Calculated properties

LaIr5 [P6/mmm] by r²SCAN -> density 17.11 g/cm³, energy above competing phases 79 meV/atom, cohesive energy 6.88 eV/atom, states at Fermi level 1.24 per eV per atom
Fe5Co2Pd5 [P4/mmm] by r²SCAN -> density 9.73 g/cm³, energy above competing phases 43 meV/atom, cohesive energy 4.58 eV/atom, states at Fermi level 0.51 per eV per atom
AgCrO4 [Pnma] by r2SCAN+U -> density 4.38 g/cm³, energy above competing phases 18 meV/atom
CsLa8Au2Ge2As5Te2 [P-3m1] by r2SCAN+rVV10 -> density 6.53 g/cm³, energy above competing phases 86 meV/atom, cohesive energy 5.01 eV/atom, states at Fermi level 0.19 per eV per atom